Sc2FeCo3 (P63/mmc), (10-10) surface, 12.6 Å film; r2SCAN (remark: doubtful); work function: 3.31 eV
TiNb₃ (P4/mmm), point defect Sc_Nb (next to 4 Nb and 4 Ti), with 16.7% scandium; LDA; electronic DOS in a window of about ±0.4 eV centered on the Fermi energy: 1.555 states/eV per atom
Ag₂SnSbTe₄ (P2/m), point defect Sn_Sb×, cell size N_atoms = 32; HSE03; electronic DOS in a window of about ±0.4 eV centered on the Fermi energy: 0.264 states/eV per atom
(112̄0)-oriented LiBC surface (P6₃/mmc), d_slab = 5.5 Å; vdW-DF-cx; ionization potential: 4.24 eV
stannite Cu₂ZnGeTe₄, point defect Co_Cu, on 1 of 8 sublattice sites; HSE06 (remark: doubtful: it includes the strain energy of another functional's geometry); substitution energy E_sub: 0.22 eV
ScMnPt₂ (P4/mmm), point defect Mo_Mn, on 1 of 8 sublattice sites; PBEsol+DMFT; largest long-lived d-shell local moment in the paramagnetic state: 3.787 Bohr magnetons; largest instantaneous d-shell moment m_inst: 3.901 Bohr magnetons
CuAg₂TaSSe₃ (Cm); HSE06 (remark: doubtful: it includes the strain energy of another functional's geometry); Ag₃TaSSe₃–Cu₃TaSSe₃ mixing energy (R3m endmembers as reference): -5.397 meV/atom
TiSnTaS₆ (Cm); rVV10; computed E_gap: 0.00 eV
(100)-oriented Ta₄Nb₅ surface (I4/mmm), d_slab = 14.7 Å; PBEsol; electronic DOS in a window of about ±0.2 eV centered on the Fermi energy: 0.997 states/eV per atom
Ti₅Pt₃ (P4̄m2), point defect Cu_Pt (12-fold site), on 1 of 12 sublattice sites; HSE06; electronic DOS in a window of about ±0.4 eV centered on the Fermi energy: 0.511 states/eV per atom
ordered Ta₀.₅Nb₀.₅W (F4̄3m); r2SCAN; a-axis length: 6.445 Å
ZrCo₃Si₂ (C2/m), point defect Zr_Co× (site 1 of 5), cell size N_atoms = 36; r2SCAN; electronic DOS in a window of about ±0.4 eV centered on the Fermi energy: 0.601 states/eV per atom
(100)-oriented BeHgS₂ surface (Pmn2₁), d_slab = 7.4 Å; HSE06; surface energy σ: 0.22 J/m²
(010)-oriented LuBiO₄ surface (C2/c), d_slab = 5.5 Å; r2SCAN; electron affinity (EA): 5.81 eV
Y₂VO₅ (C2/c), point defect Cr_V, on 1 of 4 sublattice sites; r2SCAN; substitution energy E_sub: 1.50 eV
SrAgGe3 (I4mm); r²SCAN+D3(BJ); electronic DOS in a window of about ±0.2 eV centered on the Fermi energy: 0.242 states/eV per atom